When Eu₂Pt₂O₇ pyrochlore (ion: O, by: vacancy, directions: 1) is calculated with r2SCAN (on a learned potential's structures, which DFT didn't relax again where its forces were small, with any size correction from that potential's own relaxations), the activation energy for oxygen migration by the vacancy mechanism along the most favourable path is 2.00 eV.
We ran r2SCAN (on a learned potential's structures, which DFT didn't relax again where its forces were small, with any size correction from that potential's own relaxations) on cubic Bi₂O₃ (No. 205) (ion: O, by: vacancy, directions: 1) and found that its activation energy for oxygen migration by the vacancy mechanism along the most favourable path is 0.44 eV.
We ran r2SCAN+rVV10 (on a learned potential's structures, which DFT didn't relax again where its forces were small, with any size correction from that potential's own relaxations) on orthorhombic Hf₂O₃Te (No. 54) (ion: O, by: vacancy, directions: 1) (remark: here with no correction for the supercell's size) and found that its activation energy for oxygen migration by the vacancy mechanism along the most favourable path is 0.15 eV.